Simulation summary

Compound & Space group & Case & Theory & Workfunction [eV] \\
\hline
CaYPt$_2$(110) slab & P4/mmm & 7.3 Å film & DFT-r2SCAN & 3.27 \\